formula & case & functional & remark & result \\
\hline
bond scission in CHCC* giving CH* and C2* on the Si-terminated (111) facet of CoSi$_2$ bearing 16.1 Si adatoms per nm² & 1.12 nm² cell & rev-vdW-DF2 & this method missed its lab check on clean surfaces' barriers; the barrier may be too high, as the path starts above the reactants' lowest state; the surface itself rearranges & activation barrier relative to the adsorbed reactant 2.43 eV; coverage-induced shift of the transition-state energy from its clean-surface value, both relative to the gas phase 1.79 eV \\
decomposition CH$_3$CH$_2$C* → CH$_3$CHC* + H* over Si-terminated IrSi(011), indexed with b < a < c & - & rev-vdW-DF2 & this method missed its lab check & activation barrier relative to the adsorbed reactant 0.97 eV \\